Calculated properties

[HSE06-D3(BJ)//r2SCAN+rVV10] hydroxylated α-cristobalite SiO2(101) (single silanols, 4.9 OH/nm²), reaction B-O-H* + Sn(NMe2)4 → B-O-Sn(NMe2)3* + HNMe2 (next cycle's ligand exchange; following O-H* + BCl3 → O-BCl2* + HCl and then O-BCl2* + H2O → O-BCl(OH)* + HCl and then O-BCl(OH)* + H2O → O-B(OH)2* + HCl; the grafted B is bonded to one O of the surface), lateral cell size 1.63 nm² (remark: not checked against measurements): energy of adsorption of the unreacted species (exothermic taken as negative) = -1.45 eV, energy of reaction ΔEr (reactants and products both separated) = -0.70 eV, E(separated products) − E(separated reactants) at the best site found = -1.16 eV, reaction energy ΔEr before product desorption, referenced to the separated reactants = -2.16 eV, ΔE for desorption of the volatile product = 1.46 eV